* monoclinic BaGd2Se3 (C2/m, monoclinic), +0.8% (100) biaxial strain: GGA-PBEsol average volume per atom 27.1 A^3/atom
* tetragonal NNbV (P4/nmm, tetragonal): r2SCAN+rVV10 average volume per atom 11.8 A^3/atom
* orthorhombic Li2Se3Si (Cmc21, orthorhombic): r²SCAN average volume per atom 23.0 A^3/atom
* YMn3Zn9 (C2/m): GGA-PBEsol (remark: not the ground state) average volume per atom 14.7 A^3/atom